DFT results

| Compound | Space group | Method | Formation enthalpy [eV per atom] |
|---|---|---|---|
| orthorhombic AlPrO3 | - | DFT (r2SCAN) | -3.56 |
| ordered Ge0.5Si0.5 | #164 | DFT (r2SCAN) | 0.03 |